Simulation summary

Within one-shot HSE06 on r2SCAN+rVV10 orbitals and geometries, a free-standing (001) slab of polar orthorhombic (Pca21) HfO2 with 6 cation layers ([001] polar axis, two-sided HF adsorption, 2 per side per 26 Å² cell, sides defined by the as-cut polarization) (remark: not checked against measurements; the film left that phase as it relaxed, and what it became depends on the search; sensitive to the arrangement of H; the k-mesh can miss a band edge) is found to have an electron affinity (polarization's positive face) of 1.24 eV.
a T-phase (P42/nmc) Hf0.5Zr0.5O2 (101) film with 3 layers of metal ions and vacuum on both sides (top and bottom each with 4 replacement(s) of one O by 2 F per 45 Å² cell, alternating atomic layers of Hf and Zr, (hkl) in the 3.6 × 3.6 × 5.2 Å setting) was studied in HSE06 on r2SCAN+rVV10 geometries (remark: not checked against measurements; it may have no barrier to the lower form; only metastable; the k-mesh can miss a band edge), where its electron affinity (from the bulk band edge, face with the higher vacuum level) equals 5.43 eV and its electron affinity (from the bulk band edge, face with the lower vacuum level) equals 5.37 eV.
a free-standing (111)-cut slab of Pbca TiO2 (brookite) containing 4 layers of metal atoms (reference cell for hkl: 9.2 × 5.4 × 5.1 Å, adsorbate loading per face: 4 H2O per 74 Å²) was studied in one-shot HSE06 on r2SCAN+rVV10 orbitals and geometries (remark: not checked against measurements; sensitive to the arrangement of H; one-shot gaps come out too wide in this compound; the k-mesh can miss a band edge), where its electron affinity (mean of both faces) equals 3.03 eV and its theoretical band gap (counting any surface states) equals 4.41 eV.
Within one-shot HSE06 on r2SCAN+rVV10 orbitals and geometries, a free-standing (111) film of 5 cation layers cut from cubic (fluorite, Fm-3m) CeO2 (with 3 × (O replaced by NH) on each face per 51 Å² cell) (remark: not checked against measurements; sensitive to the arrangement of H; one-shot gaps come out too wide in this compound; the k-mesh can miss a band edge) is found to have an electron affinity (from the bulk band edge, mean of both faces) of 1.90 eV.